First-principles data

r²SCAN gives Tl2SeBr6 (I4/m) a theoretical band-gap energy of 1.96 eV.
r2SCAN+D3(BJ) predicts that Zn substituting for Ga (site 1 of 2) in InGa3Al2As6 (C2) (1 in 12) (remark: doubtful) has a substitution energy E_sub of 0.81 eV.
r²SCAN predicts that a (100)-oriented surface of BeHgS2 (beryllium mercury sulfide) (No. 31) (5.5 Å film) has a conduction band minimum below the vacuum level of 4.03 eV.
BLYP gives the (110) surface of TaRuCoZn (F-43m) (8.5 Å film) a WF of 3.99 eV.
r²SCAN gives a neutral native Au interstitial (Au_i) in Au2Ni3Sn2 intermetallic (No. 166) (28-atom cell, from the pure elements) a formation energy E_f of 1.17 eV.
GGA-PBEsol gives a (110)-oriented surface of MgZrPtAg intermetallic (No. 216) (9.3 Å film) a surface energy σ of 1.41 J m⁻².
PET-OMat-S (machine-learned potential) gives ZnCd3Se3Te (No. 8) a bulk modulus B of 43 GPa.
HSE predicts that the (10-11) surface of hcp Al (P63/mmc) (10.9 Å film) has an electronic density of states near the Fermi level (within about 0.2 eV) of 0.418 states/eV per atom.
r2SCAN+rVV10 gives Sc4FeIn3 intermetallic (No. 123) a magnetic moment per atom of 0.06 μ_B/atom.
N12-SX gives a (10-10)-oriented surface of RbTlI2 (rubidium thallium iodide) (No. 166) (5.8 Å film) (remark: doubtful: it includes the strain energy of another functional's geometry) a surface energy σ of 0.14 J m⁻².
r²SCAN predicts that a (110)-oriented surface of IrRh intermetallic (No. 59) (6.6 Å film) has a mean nearest-neighbour (NN) spacing of 2.641 Å, a height difference between the highest and lowest nuclei in the film of 4.339 Å and a minimum distance between any two atoms of 2.630 Å.
rMS-RPBEl gives a neutral Cu interstitial in Ti4CuGaN2 (P-6m2) (32-atom cell) an electronic density of states near the Fermi level (within about 0.4 eV) of 0.546 states/eV per atom.
HSE gives a neutral Rh-on-Bi antisite defect (RhBi) in La5Rh2Bi intermetallic (No. 69) (32-atom cell) a theoretical occupied-unoccupied gap of 0.000 eV.
PET-MAD-S 1.6 (machine-learned potential) predicts that Pd7Ag6 (R-3m) has a bulk modulus B of 123 GPa.
r²SCAN gives a Mg-on-Sc substitution (MgSc) (11-fold site) in Sc4Pt2Zn intermetallic (No. 166) (1 in 16) a substitution energy E_sub of 0.23 eV.
GGA-PBEsol gives a (110)-oriented surface of VMo intermetallic (No. 221) (10.7 Å film) an electronic density of states near the Fermi level (within about 0.2 eV) of 0.905 states/eV per atom.